At the MACE-MPA-0 (machine-learned potential) level, orthorhombic BaAu2P4 (space group Fddd) shows an enthalpy of formation of -0.47 eV/atom.
At the r2SCAN level, monoclinic In2Cu2Hf2Se5S (space group Pm) shows an enthalpy of formation of -0.96 eV/atom.
According to LDA, monoclinic SrFeN2 (space group P21/c) (remark: doubtful: it includes the strain energy of another functional's geometry) has an enthalpy of formation of -1.08 eV/atom.
According to LDA, orthorhombic LuCuPbSe3 (space group Cmcm) (remark: doubtful: it includes the strain energy of another functional's geometry) has an enthalpy of formation of -0.97 eV/atom.
According to PET-OMAD-S (machine-learned potential), trigonal Ti6AlSn (space group P-3m1) has an enthalpy of formation of -0.31 eV/atom.
According to optPBE-vdW, ScPdCu4 (space group F-43m) has an enthalpy of formation of -0.35 eV/atom.
According to HSE06, orthorhombic Sr3Zn2Sn2 (space group Immm) (remark: doubtful: it includes the strain energy of another functional's geometry) has an enthalpy of formation of -0.54 eV/atom.
At the PBEsol level, Ba3In2As3P (space group Cm) shows an enthalpy of formation of -0.81 eV/atom.
At the PET-MAD-S 1.6+D3(BJ) (machine-learned potential) level, monoclinic Ta2NbSe6H3 (space group Cm) shows an enthalpy of formation of -0.80 eV/atom.
According to PBEsol, tetragonal Y5Au4Al (space group P4/mmm) has an enthalpy of formation of -0.78 eV/atom.
According to rMS-RPBEl, Cd3ZnTe4 (space group I-42m) has an enthalpy of formation of -0.45 eV/atom.
According to PET-OMAD-S (machine-learned potential), monoclinic In5AlAsP3Sb2 (space group Pm) has an enthalpy of formation of -0.16 eV/atom.